{"formula": "reaction Ru(CH2CHCHCH2)(PhEt)* → Ru(CH2CHCHCH)(PhEt)* + H* on Ru(10-15) precovered with 5.9 O per nm²", "case": "1.69 nm² cell, PhEt: ethylbenzene", "xc": "rev-vdW-DF2", "remark": "this method missed its lab check on clean surfaces' barriers; the layer rearranges into a higher form than its reference, and a lower one may exist; the search may have missed a lower arrangement of the layer; it binds differently on the clean surface", "transition-state destabilisation relative to the clean surface, both energies referenced to the gas (positive = less stable) [eV]": 1.44}
{"formula": "elementary step NH3(ad) → NH2(ad) + H(ad) on acac-modified Mo(110) (ligand density 1.7 nm⁻²)", "case": "1.75 nm² cell, acac: acetylacetonate", "xc": "RPBE//rev-vdW-DF2", "remark": "the search may have missed a lower arrangement of the layer; the clean surface's cell may differ in width", "transition-state destabilisation relative to the clean surface, both energies referenced to the gas (positive = less stable) [eV]": 0.29}